At the r2SCAN level, Ag2SnAsSe4 [#1] shows a cell volume per atom of 23.4 A^3/atom. According to HSE06, Ag2ScInS4 [#17] (2 + 2 superlattice) has a cell volume per atom of 24.6 A^3/atom. According to MS2, Pb2Sb2O4ICl [#38] has a cell volume per atom of 20.2 A^3/atom. At the PBEsol level, SrMg2SnGe [#123] (2 + 2 superlattice) shows a cell volume per atom of 25.2 A^3/atom. At the r2SCAN level, SrLiCuO2 [#74] (1 + 1 superlattice) shows a cell volume per atom of 14.2 A^3/atom. According to PBEsol, SrMg2AsP [#65] (1 + 1 superlattice) has a cell volume per atom of 22.9 A^3/atom. At the LDA level, MgNbCo2 [#225] shows a cell volume per atom of 12.9 A^3/atom. According to r²SCAN+D3(BJ), NbVSe4 [#160] (2 + 2 superlattice) has a cell volume per atom of 21.1 A^3/atom. According to r²SCAN+rVV10, TaMoVCrC2 [Pm] (1 + 1 superlattice) has a cell volume per atom of 11.6 A^3/atom. At the PBEsol level, Th2CuAgP2O2 [#115] shows a cell volume per atom of 16.0 A^3/atom. According to HSE06, Ti2SeS [#164] (2 + 2 superlattice) has a cell volume per atom of 15.5 A^3/atom. According to HSE06, CaLaTe2 [#123] has a cell volume per atom of 33.1 A^3/atom. According to PET-MAD-S 1.6 (machine-learned potential), chalcopyrite CuAlTe2 has a cell volume per atom of 27.4 A^3/atom. At the r2SCAN level, AlGaTe2 [#123] (3 + 3 superlattice) shows a cell volume per atom of 25.2 A^3/atom. According to PBEsol, BaSrNi6 [#166] (2 + 2 superlattice) has a cell volume per atom of 18.1 A^3/atom. According to PBEsol, ScTiAu2 [Pmm2] (1 + 1 superlattice) has a cell volume per atom of 17.5 A^3/atom. At the r²SCAN+SOC level, Nb6TeS [#147] (3 + 3 superlattice) shows a cell volume per atom of 17.3 A^3/atom. According to PBEsol, Fe2MnPt2Ni [#99] (remark: not the ground state) has a cell volume per atom of 12.9 A^3/atom. At the SevenNet-l3i5 (machine-learned potential) level, TaMoRh2 [#123] (4 + 4 superlattice) shows a cell volume per atom of 15.5 A^3/atom. According to PET-OMAD-S (machine-learned potential), Zr6CN [#149] has a cell volume per atom of 17.9 A^3/atom. At the r2SCAN level, Hf2Zr2C [#123] (3 + 3 superlattice) shows a cell volume per atom of 19.3 A^3/atom. According to PBEsol, CaCe3S4 [#65] has a cell volume per atom of 22.2 A^3/atom. At the r²SCAN+SOC level, Ti3Te [Cmcm] shows a cell volume per atom of 18.5 A^3/atom. At the MACE-MPA-0 (machine-learned potential) level, Ba2SrMgSe4 [P2/m] shows a cell volume per atom of 31.4 A^3/atom.